Simulation summary

structurally distorted (100)-oriented cubic TaN with a bare surface, surface Ta atom (bonded to 5 N, and to F of the adsorbate; 0.7 Å below the adsorbate-free surface's top heavy atom; one of 3 alike) beside reacted MoF6 (split into F5Mo (on N and Ta) and F (on Ta)), surface concentration Γ = 0.65 nm⁻² | PBEsol ΔSCF on r²SCAN+rVV10 geometries (remark: its lab check passed, but had no case like this; the thin slab distorts; the surface is metastable, as it has a lower form; the slab is probably too thin, so it may be 0.4 eV off; other products may be lower) | Ta 4f7/2 BE shift from the substrate signal 0.04 eV